Calculated properties

| compound | space group | theory | calculated bandgap energy [eV] |
|---|---|---|---|
| Pd5Ni | P4/mmm | PBEsol+SOC | 0.00 |